Calculated properties

When monoclinic CaZnAs (C2/m) is calculated with GGA-PBEsol, the volume is 22 Å³/atom.

When Cs2NaSmCl6 (Fm-3m) is calculated with r²SCAN, the density of states within about 0.2 eV of the Fermi level is 0.836 states/eV per atom, the spin polarisation near the Fermi level is 100 % and the largest spin moment on one atom is 4.979 μB.

We ran PBEsol+DMFT on Co5Ir (P4/mmm) and found that its largest lasting moment of a d shell in the paramagnet is 0.841 μB, its largest instantaneous moment of a d shell is 1.633 μB and its mass enhancement of the quasiparticles is 2.161.

When monoclinic La2Si2O7 (C2/m) is calculated with GGA-PBEsol, the computed band gap is 4.6 eV.